| crystal | system | theory | mean length of the stretching bonds [Å] |
|---|---|---|---|
| Q³ α-cristobalite SiO2(101) surface (4.9 SiOH nm⁻²) | band of the O-H stretch of weakly hydrogen-bonded OH bonded to Si (the higher in wavenumber of 2 such; one mode per cell) at the reacting site before the step O-HfI3* + H2S → O-HfI2(SH)* + HI (earlier: HfI4 binds at O-H and loses I as HI), simulation cell of 1.6 nm² | PBEsol | 0.977 |